With optB88-vdW//rev-vdW-DF2, we obtain for the reaction AlH(Me-amd)* → Al(Me-amd)* + H* on Ni(111) (Me-amd: N,N'-dimethylacetamidinate) (remark: this method puts whole depositions too far uphill) a ΔE of reaction with adsorbates at infinite separation of -0.65 eV.

With RPBE//rev-vdW-DF2, we obtain for the reaction SiHF2* → SiHF* + F* on Si-terminated Mo5Si3(110) (remark: not checked against measurements) a ΔE of reaction with adsorbates at infinite separation of 0.64 eV.

Calculations on the etch step *RuO + *Cl → RuOCl(g) (the Ru is an adatom, and takes Cl from the terrace) on Ru(10-10) with 1.1×10¹⁴ cm⁻² Cl adsorbed on the terrace (0.92 nm² cell) with rev-vdW-DF2//r2SCAN+rVV10 (remark: not checked against measurements; its electronic state is in doubt; r2SCAN+rVV10's magnetism here may be an artefact) yield a ΔE_rxn before desorption of the products of 0.00 eV and an energy change to the adsorbed product in its lowest-energy binding mode found of -0.40 eV.

Calculations on cyclo[C(CHCH₃)CHCHCHCH]_ads → cyclo[C(CHCH₂)CHCHCHCH]_ads + H_ads at the rhodium (100) surface with r2SCAN+rVV10//rev-vdW-DF2 (remark: not checked against measurements) yield a ΔE of reaction with adsorbates at infinite separation of -0.42 eV.

Calculations on SiClF₃* → SiF₃* + Cl* on Si-terminated ZrSi₂(021) (c < a < b) with RPBE//rev-vdW-DF2 (remark: not checked against measurements) yield a ΔE of reaction with adsorbates at infinite separation of -0.99 eV.

With r2SCAN+rVV10, we obtain for the reaction Ta-O + HBr → Ta-Br + H-O of one molecule with one Ta-O bond in amorphous Ta2O5 (lowest found in a search over such bonds) (remark: this method missed its lab check on reaction energies; a learned potential made the glass; the search is unsure in glasses with a metal; the attacked bond doesn't fully break) a ΔE_rxn (vs. free molecule + empty glass, negative = favourable) of -0.42 eV.

Calculations on the reaction chain-C6* → CCCCC* + C* on Al/Co-terminated CoAl(110) (chain-C6: a chain of bare carbon atoms) with r2SCAN+rVV10//rev-vdW-DF2 (remark: not checked against measurements; the slab's lower magnetic state isn't used) yield a ΔE of reaction with adsorbates at infinite separation of -0.34 eV.

Calculations on CH₂CHC* + O* -> CHCHC* + OH* on Pt (111) with r2SCAN+rVV10//rev-vdW-DF2 (remark: not checked against measurements) yield a ΔE of reaction with adsorbates at infinite separation of 0.38 eV.

Calculations on the etch step (*N)2(*NH)Si(NH2) + HF(g) → (*N)(*NH)SiF(NH2) + *NH (HF breaking the Si-N back bond (to *N), with a neighbouring group of the surface as the proton's relay) on amorphous Si₃N₄ surface terminated with 4.3 NH₂ and 4.3 NH per nm² (at the Si that starts bonded to N at 1.71, N at 1.71, N at 1.81 and N at 1.85 Å, whose 1.85 Å bond breaks, 1.16 nm² cell) with HSE06-D3(BJ)//r2SCAN+rVV10 (remark: not checked against measurements; its edge-sharing tetrahedra may be unusually reactive; one patch of a glass that a learned potential made; one site of one small amorphous model; the surface is metastable, as it has a lower form) yield a reaction energy from separated reactants to product of -2.12 eV.

With r2SCAN+rVV10//rev-vdW-DF2, we obtain for SiH₄* → SiH₃* + H* on a CoSi(100) slab (Co/Si-terminated) with a preadsorbed EtCp coverage of 1.9 nm⁻² (1.56 nm² cell) (remark: not checked against measurements; it may split as it lands; the slab's lower magnetic state isn't used) a ΔE of reaction with adsorbates at infinite separation of -0.46 eV.

Calculations on Al(CH₃)Cl(ads) → AlCl(ads) + CH₃(ads) on Al-terminated ZrAl3-type ZrAl₃(110) with optB88-vdW//rev-vdW-DF2 (remark: this method puts whole depositions too far uphill) yield a ΔE of reaction with adsorbates at infinite separation of 0.43 eV.

With RPBE//rev-vdW-DF2, we obtain for SiH₂Cl₂(ads) → SiH₂Cl(ads) + Cl(ads) over Si-precovered (14.4 per nm²) Ru/Si-terminated RuSi(110) of the CsCl type (0.97 nm² cell) (remark: not checked against measurements; the surface itself rearranges) a ΔE of reaction with adsorbates at infinite separation of -0.43 eV.

With rev-vdW-DF2, we obtain for Al(CH₃CH(CH₂)CH₃)2 + RuCl₂(CO)₃ → Al(CH₃CH(CH₂)CH₃)2Cl + RuCl(CO)₃ (all species adsorbed, RuAl(110), Al/Ru termination) (remark: this method puts whole depositions too far uphill) a ΔE of reaction with adsorbates at infinite separation of -0.91 eV.

With RPBE//r2SCAN+rVV10, we obtain for the reaction H* + H* → H2(g) (recombinative desorption) at two neighbouring top atoms (In-H and In-H) on H-passivated InN(0001) (H on three top atoms in four, 1.30 nm² cell) (remark: not checked against measurements; its electronic state is in doubt) an energy of reaction to the adsorbed products (desorption not included) of 0.47 eV and a desorption energy of the gas-phase product of -0.08 eV.

Calculations on the elementary step CuCl* → Cu* + Cl* on the Al-terminated θ-CuAl₂(001) surface pre-covered with 5.5 Cu per nm² (1.46 nm² cell) with RPBE//rev-vdW-DF2 (remark: this method puts whole depositions too far uphill; an adsorbed state may be short-lived; the surface itself rearranges; the layer has a lower arrangement that the search missed) yield a ΔE of reaction with adsorbates at infinite separation of -0.34 eV.

With r2SCAN+rVV10//rev-vdW-DF2, we obtain for the dissociation of adsorbed CO into C and O adatoms on Mo(110) with 6.2 preadsorbed Br atoms per nm² (1.12 nm² cell) (remark: not checked against measurements) a ΔE of reaction with adsorbates at infinite separation of -1.68 eV.

With optB88-vdW//rev-vdW-DF2, we obtain for the reaction TiF4* → TiF3* + F* on Si/Ti-terminated C54-TiSi2(131) (axes a < b < c) (remark: this method puts whole depositions too far uphill) a ΔE of reaction with adsorbates at infinite separation of -0.87 eV.

Calculations on Hf(NH₃)Cl₃(ad) → Hf(HCl)(NH₂)Cl₂(ad) on HfN(100) (Hf/N-terminated) with rev-vdW-DF2 (remark: this method puts whole depositions too far uphill) yield a ΔE of reaction with adsorbates at infinite separation of 1.61 eV.

Calculations on the reaction O-GaEt2* + NH2 → O-GaEt(CH2CH2)* + NH3 (hydrogen abstraction by a radical; following O-H* + GaEt3 → O-GaEt2* + C2H6; the grafted Ga is bonded to one O and one OH of the surface) on hydroxylated α-cristobalite SiO₂(101) (single silanols, 4.9 OH/nm²) (1.63 nm² cell) with r2SCAN+rVV10 (remark: not checked against measurements) yield a reaction energy from separated reactants to separated products of -0.54 eV, a reaction energy ΔE from non-interacting reactants to adsorbed products, desorption not included of -1.24 eV and an E_des of the gas-phase product of 0.69 eV.

Calculations on the reaction SiClI2* → SiI2* + Cl* on Si-terminated HfSi(210) (axes b < c < a) with RPBE//rev-vdW-DF2 (remark: not checked against measurements) yield a ΔE of reaction with adsorbates at infinite separation of -0.47 eV.

With RPBE//rev-vdW-DF2, we obtain for surface decomposition of CH₃C(CH₂)NCHCHN* to CH₂C(CH₂)NCHCHN* + H* on the Al termination of NiAl(100) (remark: not checked against measurements) a ΔE of reaction with adsorbates at infinite separation of -0.41 eV.

Calculations on the reaction TiCp2(NH)* → TiCp(NH)* + (Cp)* on N/Ti-terminated TiN(100) with optB88-vdW//rev-vdW-DF2 (remark: this method puts whole depositions too far uphill) yield a ΔE of reaction with adsorbates at infinite separation of 0.18 eV.

Calculations on the reaction W-O + H2S → W-SH + H-O of one molecule with one W-O bond in glassy WO₃ (mean over 3 typical bonds) with r2SCAN on r2SCAN+rVV10 geometries (remark: the same calculation in r2SCAN+rVV10 missed its lab check on reaction energies; a learned potential made the glass; its cells are open ones, with large voids; the search is unsure in glasses with a metal; at some sites the attacked bond doesn't fully break) yield a ΔE_rxn (vs. free molecule + empty glass, negative = favourable) of 0.20 eV.

Calculations on the reaction Al(iPr-amd)(CH3)* → Al(iPr-amd)* + CH3* on Al/Cu-terminated η2-CuAl(001) (axes b < c < a) (iPr-amd: N,N'-diisopropylacetamidinate) with r2SCAN+rVV10//rev-vdW-DF2 (remark: this method puts whole depositions too far uphill) yield a ΔE of reaction with adsorbates at infinite separation of 0.79 eV.

With PBE0-D3(BJ) on r2SCAN+rVV10 geometries, we obtain for the reaction Ge-S + HBr → Ge-Br + H-S of one molecule with one Ge-S bond in glassy GeS₂ (at one 2.35 Å bond picked for a low transition state, with the attacked Ge bonded to 2 S, and the leaving S to 2 Ge at an angle of 83° to the bond) (remark: the same calculation in r2SCAN+rVV10 missed its lab check on reaction energies; a learned potential made the glass) a ΔE_rxn (vs. free molecule + empty glass, negative = favourable) of -0.94 eV.

Calculations on the reaction CH2* → CH* + H* (decomposition of an adsorbed fragment; the group's H moves to a surface Ge atom that is three or more bonds from its site) bridging neighbouring atoms of two dimers in one row (Ge and Ge) on Ge-terminated Si(001)-2×1, otherwise clean (2.36 nm² cell) with r2SCAN+rVV10 (remark: not checked against measurements; the surface rearranged as it relaxed) yield a reaction energy (to the product, at the best site found) of 0.30 eV.

Calculations on the etch step (*N)2(*NH)GaF → the surface without it + GaF(g) (GaF leaving; once the site has reacted with 1 HF) on bare GaN(10-10) (0.99 nm² cell) with HSE06-D3(BJ)//r2SCAN+rVV10 (remark: not checked against measurements; it's only for a move to another site) yield a ΔEr with products still adsorbed of 3.71 eV.

With r2SCAN+rVV10, we obtain for the etch step *TiBr + HBr(g) → *TiBr-Br + H (on 1 O) (HBr splitting its H-Br bond; once the site has reacted with 1 HBr) on bare tetragonal SrTiO3(001), TiO2-ended (1.21 nm² cell) (remark: not checked against measurements; other bonds change too) a reaction energy from the separated reactants to the product of -1.76 eV.

With rev-vdW-DF2//r2SCAN+rVV10, we obtain for the ligand transfer Cl* + Al(CH3)3 → CH3* + AlCl(CH3)2, which hands CH3 to a top Cu atom (originally bonded to 3 Cl) on (110)-oriented CuCl surface (1.60 nm² cell) (remark: not checked against measurements; the product has a lower form; the whole slab distorted, so it may not be the real surface) a reaction energy from the separated reactants to the separated products of 0.48 eV.

With r2SCAN+rVV10//rev-vdW-DF2, we obtain for SiI₂CH₃_ad → SiICH₃_ad + I_ad on the (010) facet of ScSi terminated by both Sc and Si (axis lengths c < a < b) (remark: not checked against measurements) a ΔE of reaction with adsorbates at infinite separation of 0.71 eV.

Calculations on SiHI* → SiI* + H* on Co/Si-terminated CoSi₂(110) with rev-vdW-DF2 (remark: not checked against measurements) yield a ΔE of reaction with adsorbates at infinite separation of -0.37 eV.

With rev-vdW-DF2, we obtain for the reaction NH3* + I* → NH2* + HI* on Al-terminated Ni2Al3(10-11) (remark: not checked against measurements) a ΔE of reaction with adsorbates at infinite separation of 1.27 eV.